Simulation summary

MACE-MPA-0 (machine-learned potential) run on graphite (carbon) in P6_3/mmc (remark: doubtful: it includes the strain energy of another functional's geometry) finished: ΔE relative to R-3m (form 1) = 0.640 meV per atom